DFT results

Compound, Case, Functional, Remark, Migration barrier of the pair of substitutional Ti and a vacancy on Ru sites (along [2-1-10]) [eV], Migration barrier of the pair of substitutional Ti and a vacancy on Ru sites (along [01-10]) [eV]
Ti diffusion along the coincidence interface of Ru(0001) with Ti-terminated TiN(111), "16:13 surface unit cells, twist angle 13.9°, in-plane strain in TiN of 0.3% and 0.3%", DFT (PBEsol), the same calculation in r2SCAN missed its lab check; an idealized interface, 2.57, 2.57